Simulation summary

monoclinic ordered Sc0.375In0.125Al0.5N [Pm], neutral Al-site vacancy (V_Al) (site 3 of 4), 48-site supercell by LDA → theoretical width of the largest electronic gap close to E_F 1.950 eV, theoretical ε(lowest unoccupied) − ε(highest occupied) 0.210 eV
La5AlSe8 [I-4], neutral La vacancy (site 2 of 2), 28-atom cell by PBEsol → theoretical width of the largest electronic gap close to E_F 0.675 eV, theoretical ε(lowest unoccupied) − ε(highest occupied) 0.000 eV